Task: estimate the DFT-PBE result for CoNiCu2 (P3m1).
Answer: magnetic moment 0.54 Bohr magnetons per atom

Q: What does DFT-PBE give for CaFe4Sb12 skutterudite?
A: The magnetic moment is 0.12 Bohr magnetons per atom.

Task: estimate the DFT (r2SCAN) result for Mn2P (P-62m) (magnetic ordering: ferromagnetic).
Answer: magnetic moment 1.71 Bohr magnetons per atom

Task: estimate the AM05 result for Fe7Ge4 (P-6m2).
Answer: magnetic moment 1.17 Bohr magnetons per atom

Task: estimate the DFT-PBEsol result for a sheet of Cr2PbGeI2 (under an in-plane biaxial strain of +1.5%).
Answer: magnetic moment 1.36 Bohr magnetons per atom

Task: estimate the DFT-PBE result for CoAg2Al2 (R-3m) (alternating spin-up and spin-down (0001) planes).
Answer: magnetic moment 0.00 Bohr magnetons per atom

Q: What does DFT-PBE give for Fe7Ni (C2/m) (+0.8% [100] uniaxial strain)?
A: The magnetic moment is 2.23 Bohr magnetons per atom.

Task: estimate the DFT (r2SCAN) result for Ba2OsGaO6 (Fm-3m) (remark: not the ground state).
Answer: magnetic moment 0.30 Bohr magnetons per atom

Task: estimate the HSE03 result for a sheet of VHfS2Se2.
Answer: magnetic moment 0.21 Bohr magnetons per atom

Task: estimate the rev-vdW-DF2 result for BiMnO3 (R3c).
Answer: magnetic moment 0.80 Bohr magnetons per atom
As measured, BiMnO3 (phase not stated) has a saturation moment per atom of 0.72 μB (bulk, low temperature, per perovskite unit cell).

Q: What does DFT-PBEsol give for spinel Lu2MnS4 (+1.5% [110] uniaxial strain)?
A: The magnetic moment is 0.71 Bohr magnetons per atom.

Task: estimate the DFT (r2SCAN) result for FeIn2S4 (Fd-3m).
Answer: magnetic moment 0.57 Bohr magnetons per atom

Q: What does DFT (r2SCAN) give for CsInVF5 (Imma)?
A: The magnetic moment is 0.00 Bohr magnetons per atom.

Q: What does DFT-PBEsol give for PdFe3 (R-3m)?
A: The magnetic moment is 2.08 Bohr magnetons per atom.

Task: estimate the DFT (r2SCAN) result for Fe3PtNi8 (Pmmm).
Answer: magnetic moment 1.32 Bohr magnetons per atom

Q: What does SCAN give for CaSrRu2O6 (Amm2)?
A: The magnetic moment is 0.40 Bohr magnetons per atom.

Q: What does DFT (r2SCAN) give for CsMnI3 (P63/mmc) ((0001) plane strained biaxially by -1.2%)?
A: The magnetic moment is 0.00 Bohr magnetons per atom.

Task: estimate the r2SCAN+rVV10 result for MoVS4 (P-6m2).
Answer: magnetic moment 0.16 Bohr magnetons per atom

Task: estimate the DFT (r2SCAN) result for Mn4Se3Te (Pmm2) (-1.2% [100] uniaxial strain).
Answer: magnetic moment 0.00 Bohr magnetons per atom

Q: What does revTPSS give for TiMo (P4/mmm)?
A: The magnetic moment is 0.14 Bohr magnetons per atom.

Q: What does DFT-PBE give for BiFe2AlO6 (R3) (+1.2% shear deformation between [1-100] and [0001])?
A: The magnetic moment is 0.00 Bohr magnetons per atom.

Task: estimate the revPBE result for CrTiCN (R3m) (fixed VTiCN cell).
Answer: magnetic moment 0.54 Bohr magnetons per atom

Q: What does DFT (r2SCAN) give for Ru2Ni (Fm-3m) (fixed Fe2Ni cell)?
A: The magnetic moment is 0.00 Bohr magnetons per atom.

Q: What does revPBE give for CaTiAsI (Pmm2)?
A: The magnetic moment is 0.50 Bohr magnetons per atom.